DFT results

According to r2SCAN, O_i near the SiO₂/4H-SiC interface, polar (0001) and (000-1) faces (3.1 Å into the amorphous SiO2 from interface 1, the Si face, (0001), of 4H-SiC against SiO2, bonded to 1 O + 1 Si at charge 0, bonded to 2 Si at charge -2) (remark: one site in one model; the same calculation in HSE06 missed its lab check) has a 0/-2 CTL referenced to the 4H-SiC VBM of 0.86 eV.